With r²SCAN ΔSCF on r²SCAN+rVV10 geometries, we obtain for a surface Cu atom (bonded to 9 Cu, and to W of the adsorbate; 0.1 Å below the adsorbate-free surface's top heavy atom) beside reacted WO2Cl2 (split into ClO2W (on Cu) and Cl (on Cu)) on Cu(111) (clean surface) (1.14 nm⁻² coverage) (remark: its lab check passed, but had no case like this; other products may be lower) a core-level Cu 2p3/2 binding energy (from the Fermi level, calibrated to one measured line) of 933.09 eV, a core-level Cu 2p3/2 binding-energy shift (relative to the substrate's own line) of 0.29 eV, an initial-state part of the Cu 2p3/2 shift (relative to the substrate's own line) of 0.58 eV and a final-state (screening) part of the Cu 2p3/2 shift (relative to the substrate's own line) of -0.29 eV.
Calculations on a surface Cu atom (bonded to O, and to N of the adsorbate; 0.3 Å below the adsorbate-free surface's top heavy atom) beside reacted SiH2(NHtBu)2 (split into C8H21N2Si (on Cu and O) and OH (with O from the slab, with no bond to the surface)) on clean Cu$_2$O(111) slab (0.81 nm⁻² coverage) with HSE06 ΔSCF on r²SCAN+rVV10 geometries (remark: its lab check passed, but had no case like this; another termination may be more stable; the surface is metastable, as it has a lower form; includes a rearrangement of the slab; its calibration, in a metal, may not carry over; other products may be lower; less sure for a transition metal in a compound) yield a core-level Cu 2p3/2 binding energy (from the vacuum level of the adsorbate-free surface, calibrated to one measured line) of 937.79 eV.